When the Ta-Ru-Pt compound Ta3Ru2Pt (Pmma, no. 51) is calculated with DFT (r2SCAN), the atomic volume is 16.0 A^3/atom.
When the potassium tungsten oxide KW3O9 (P6/mmm, no. 191) is calculated with DFT (r2SCAN), the atomic volume is 13.8 A^3/atom.
When ZrMoSi (Pnma) is calculated with DFT (r2SCAN), the formation energy is -0.76 eV per atom.
When the sodium niobium nitride NaNbN2 (P2_1/c, no. 14) is calculated with DFT (r2SCAN), the calculated band-gap energy is 1.87 eV.
We ran a calculation of effective masses (r²SCAN on HSE06's structure, without spin-orbit coupling) on InAlTeO6 (R3, no. 146) and found that its mean hole effective mass mh* is 4.02 m0, its DOS effective mass of electrons mde is 0.35 m0, its electron effective mass in the lightest direction is 0.35 m0, its effective electron mass mn* in the direction of largest mass is 0.36 m0, its interband spacing to the next-higher band at the electron band edge is 4.59 eV and its hole density-of-states effective mass is 8.56 m0.
When Li2MnP2 (P-3m1) is calculated with DFT (r2SCAN), the formation energy is -0.54 eV per atom.
We ran r²SCAN+rVV10 on the Sr-Ca-Cu compound Sr2CaCu2 (R-3m, no. 166) (remark: the magnetic order is undecided) and found that its net spin moment is 0.04 μ_B/atom.
We ran GW (G0W0@r²SCAN) on (ClO2)PF6 (Cmm2) (start: r²SCAN) and found that its calculated band-gap energy is 6.33 eV.